AlBMo MAB phase; DFT-r2SCAN; longest distance from Al to its first shell of neighbours: 2.305 Å
hafnium platinum selenide (HfPt₃Se₈), 2D sheet, strained +1.6% along both in-plane axes; DFT-PBEsol; mean distance to the nearest neighbour: 2.525 Å; height between the outermost atoms: 3.118 Å; shortest distance from Hf to its first shell of neighbours: 2.668 Å; longest distance from Hf to its first shell of neighbours: 2.675 Å
ZrMoC2 (P4/mmm), +0.75% uniaxial strain along [001]; DFT (LDA); density of states within about 0.2 eV of the Fermi level: 0.422 states/eV per atom; mean Fermi velocity: 6.277 10⁵ m/s
ordered AlAs₀.₅Sb₀.₅ (R3m, rhombohedral), under uniaxial strain of -1.5% in the [0001] direction; MACE-MPA-0 (machine-learned potential); energy relative to the unstrained cell: 1.763 meV/atom; uniaxial stress, positive in tension: -1.431 GPa